Calculated properties

Formula	System	Theory	Remark	Net Si growth per cycle (200 °C) [atoms/nm²]	Net Zr growth per cycle (200 °C) [atoms/nm²]
thermal ALD of ZrSi2 on Si-terminated ZrSi2(021) (axes c < a < b) from Zr(N(CH3)2)4, then Si2Cl6, then H2	doses: 10 Pa for 2 s then 100 Pa for 10 s then 100 Pa for 10 s, with 5 s purges	a mean-field microkinetic model on optB88-vdW//rev-vdW-DF2 (worse than guessing on published processes)	this model missed its lab check; growth from the precursor alone may be false; the model has no sink for the precursor's carbon, so any that stays limits growth; self-limited growth, off the film's composition, with solid C favoured; the cycles swing, perhaps falsely, and their mean is taken	0.41	0.41